DFT results

| Compound | Symmetry | System | Functional | Remark | Defect formation enthalpy ΔHf [eV] |
|---|---|---|---|---|---|
| LaPd | Cmcm | neutral La vacancy, La-rich | DFT-r2SCAN | - | 2.7 |
| Tb6Er2YSc3 | C2/m, No. 12 | neutral Y vacancy (V_Y), Y-rich | DFT-r2SCAN | Another defect let the crystal relax to a form that is 16 meV per atom lower, so the crystal is unstable at 0 K, and these numbers are for the undistorted form | 1.7 |
| TiTa3C4 | Pm-3m | neutral C vacancy, site 3d at 0.5 0 0, C-rich | DFT-r2SCAN | - | 0.8 |
| CaF2 | Pnma | neutral F vacancy, site 4c at 0.48 0.25 0.84, F-rich | DFT-r2SCAN | - | 7.0 |
| MgAgAs-type HoAuSn | - | neutral Ho vacancy (V_Ho), Ho-rich | DFT-r2SCAN | - | 3.7 |
| palladium(II) selenide (PdSe) | P42/m, No. 84 | neutral Se vacancy (V_Se), Se-rich | DFT-r2SCAN | - | 3.0 |
| ZrSe5 | Cmcm, No. 63 | neutral Se vacancy (V_Se), site 8f at 0 0.44 0.65, Se-rich | r2SCAN+rVV10 | Another defect let the crystal relax to a form that is 6 meV per atom lower, so the crystal is unstable at 0 K, and these numbers are for the undistorted form | 1.1 |
| melilite-type Ca2ZnSi2O7 | - | neutral Si vacancy (V_Si), Si-rich | DFT-r2SCAN | - | 11.8 |
| B1 yttrium monosulfide | - | neutral S vacancy (V_S), S-rich | DFT-r2SCAN | - | 4.5 |
| SrMgPd | Pnma, No. 62 | neutral Mg vacancy (V_Mg), Mg-rich | DFT-r2SCAN | - | 1.2 |
| Y5Mg24 | I-43m | neutral Mg vacancy, site 24g at 0.14 0.14 0.47, Mg-rich | DFT-r2SCAN | - | 1.2 |
| LaPdGa | Pnma | neutral Ga vacancy, Ga-rich | DFT-r2SCAN | - | 1.7 |